Calculated properties

orthorhombic CoIn₂ (010) [Fddd, #70] (9.4 Å slab) was studied in WC, where its N(E) within ~0.2 eV of EF equals 0.824 states/eV per atom, its spin polarisation near the Fermi level equals -37.50 % and its largest atomic spin magnetic moment equals 0.905 Bohr magnetons. orthorhombic Sr₂AuGe₃ [Fmmm, #69] was studied in mTASK, where its N(E) within ~0.4 eV of EF equals 0.157 states/eV per atom. Within PET-OMat-S (machine-learned potential), triclinic Pd₃Nb₆S₁₆Br₂ [P1, #1] (well-separated dopants) (remark: doubtful: it includes the strain energy of another functional's geometry) is found to have an E(pair) − E(isolated defects) of -0.098 eV. orthorhombic MgLaNiAl [Cmc2₁, #36] was studied in SevenNet-l3i5 (machine-learned potential), where its cell volume per atom equals 20.7 Å³ per atom. Within HSE06, the (001) surface of ScRu4Sn6 [I-42m] (4.9 Å film) (remark: doubtful) is found to have a N(E) within ~0.2 eV of EF of 0.631 states/eV per atom. Within B3PW91, monoclinic HgMg₂SeSTe [Cm, #8] (remark: doubtful: it includes the strain energy of another functional's geometry) is found to have a ΔE_mix vs. P3m1 HgMg₂Se₂Te and P3m1 HgMg₂S₂Te of -1.622 meV/atom. Fr2NaInF6 [Fm-3m] was studied in r²SCAN+SOC, where its hole conductivity effective mass (directional harmonic mean) equals 1.478 m_e. Within r²SCAN+rVV10, a (001) slab of monoclinic vanadium tetraphosphide (VP₄) [C2/m, #12] (4.9 Å slab) is found to have a N(E) within ~0.2 eV of EF of 0.767 states/eV per atom.